First-principles data

[r2SCAN] rhombohedral yttrium oxyfluoride (R-3m, #166), Se atom occupying an O lattice site (Se_O): distance from the Se atom to its nearest neighbour, Y (charge -4) = 2.61 Å, displacement of the Se atom from the lattice site (charge -4) = 0.49 Å